First-principles data

Task: estimate the transition-state theory on optB88-vdW//r2SCAN+rVV10 result for the reaction [C6H6N]* + Mo(NtBu)2(NMe2)2 → NMe2* + [C6H6N]Mo(NtBu)2(NMe2) (Mo(NtBu)2(NMe2)2 = bis(tert-butylimido)bis(dimethylamido)molybdenum) at a full inhibitor layer of aniline (bound by aniline + OH* → C6H6N* + H2O; 4.5 per nm²) on amorphous Al₂O₃ surface with an OH density of 7.2 nm⁻² (at a gas pressure of 10 Pa, in a 1.11 nm² simulation cell) (remark: not checked against measurements; a higher saddle may lie on the way; a surface atom is drawn up, over an unknown barrier; an inhibitor lifts off the surface, over an unknown barrier; from a constrained structure, not a true saddle; includes a rearrangement of the surface; one patch of a glass that a learned potential made; the slab has a lower form; the top may be a constrained point on the way into the layer; with estimated vibrations).
Answer: log10 of the reaction probability per collision (250 °C) -34.0

Task: estimate the r2SCAN+rVV10 result for a 3-layer stack of H-MoTe2 in AbA BcB AbA stacking (sites labeled bottom to top, uppercase for anions, carriers induced equally by top and bottom gates, Fermi-Dirac occupations at 300 K, frozen geometry) (remark: not checked against measurements).
Answer: share of the carriers on layer 1 from the bottom with 3×10¹³ holes per cm² 0.30, share of the carriers on layer 2 from the bottom with 3×10¹³ holes per cm² 0.40, share of the carriers on layer 3 from the bottom with 3×10¹³ holes per cm² 0.30, share of the carriers on layer 1 from the bottom with 1×10¹³ holes per cm² 0.22, share of the carriers on layer 2 from the bottom with 1×10¹³ holes per cm² 0.56 and share of the carriers on layer 3 from the bottom with 1×10¹³ holes per cm² 0.22

Task: estimate the HSE06 on r2SCAN geometries result for an O atom (neighbours Ga at 1.95 Å (which has 5 O), Zn at 2.04 Å (4 O), In at 2.25 Å (5 O), In at 2.42 Å (6 O); 2.68 Å from the defect) at an O vacancy (charge +1; the missing O was bonded to 3 In and 1 Zn; nearest metals In at 2.1 Å, Zn at 2.2 Å, In at 2.6 Å, In at 3.1 Å and In at 3.3 Å) in amorphous InGaZnO4 (cooled at 3 K/ps) (remark: a learned potential made the glass; it may ionize in a larger cell; this form is never the stable one in HSE06).
Answer: net s spin on the atom (in its PAW sphere) 0.011 electrons and net p spin on the atom (in its PAW sphere) 0.028 electrons

Q: What does HSE06 on r2SCAN geometries give for a Zn atom (neighbours O at 1.89, 1.96 and 2.01 Å; nearest metal In at 2.86 Å; 2.28 Å from the defect) at an O vacancy (charge +1; the missing O was bonded to 4 Zn; nearest metals Zn at 1.9 Å, Zn at 2.1 Å, Zn at 2.3 Å, Zn at 2.4 Å and Zn at 3.4 Å) in amorphous In-Zn oxide (In:Zn = 1:3) (remark: not checked against measurements; a learned potential made the glass; the structure isn't a minimum in HSE06; it may ionize in a larger cell; the isotropic part lacks core polarization; this form is never the stable one in HSE06)?
A: The isotropic ⁶⁷Zn hyperfine coupling is 31.3 MHz, the principal ⁶⁷Zn hyperfine value (smallest in size) is 27.4 MHz, the principal ⁶⁷Zn hyperfine value (middle in size) is 29.6 MHz and the principal ⁶⁷Zn hyperfine value (largest in size) is 36.9 MHz.

Task: estimate the HSE06-D3(BJ)//r2SCAN+rVV10 result for the reaction O-H* + Hf(NMe2)4 → O-Hf(NMe2)3* + HNMe2 (Hf(NMe2)4 = tetrakis(dimethylamido)hafnium) at a full inhibitor layer of CF3COOH (bound by CF3COOH + OH* → C2O2F3* + H2O; 4.2 per nm²), less one molecule per cell, on amorphous HfO₂ surface with an OH density of 6.7 nm⁻² (slab cell with a surface area of 1.19 nm²) (remark: not checked against measurements; from a constrained structure, not a true saddle; one patch of a glass that a learned potential made).
Answer: transition-state energy (relative to the separated reactants) -0.12 eV, activation barrier (from the adsorbed state) 0.76 eV and shift of the transition-state energy by the inhibitor (inhibited less uninhibited surface, each at its best site) 1.93 eV

Q: What does transition-state theory on rev-vdW-DF2//r2SCAN+rVV10 give for the reaction OH* + APTES → C9H22NO3Si* + H2O (APTES = (3-aminopropyl)triethoxysilane) on amorphous SiO₂ surface with an OH density of 4.1 nm⁻² (at a gas pressure of 10 Pa, in a 1.45 nm² simulation cell) (remark: this method missed its lab check on sticking probabilities; a lower path may exist; one patch of a glass that a learned potential made; the slab has a lower form; with estimated vibrations)?
A: The log10 of the rate constant of the reaction from the adsorbed state in s⁻¹ (250 °C) is -2.9.

Task: estimate the RPBE//rev-vdW-DF2 result for NiCl on Al/Ni-terminated NiAl(110) with 7.5 preadsorbed Al(CH₃) per nm² (lateral cell area: 0.94 nm²) (remark: the same calculation in rev-vdW-DF2 missed its lab check on clean surfaces; the layer rearranges into a higher form than its reference, and a lower one may exist; an adsorbed state may be short-lived).
Answer: formation energy (against Ni(s), HCl(g) and H2(g)) 0.36 eV and change in adsorption energy from the clean surface (positive if weaker) 0.58 eV

Q: What does PBEsol (partly with r2SCAN force constants) + T-matrix and Boltzmann transport give for titanium substituting for silicon in β-trisilicon tetranitride (isotropic average, with 1e20 neutral defects per cm³) (remark: the same calculation in r2SCAN missed its lab check; this method makes the pure crystal's conductivity far too high)?
A: The added thermal resistivity at 300 K is 5.2 m K/kW.